First-principles data

CsCu$_3$TiS$_4$ (C222$_1$), species: Cu / r2SCAN+rVV10 / energy to give off solid Cu: 0.37 eV per Cu atom / mass fraction released as Cu in the first step: 9.5 %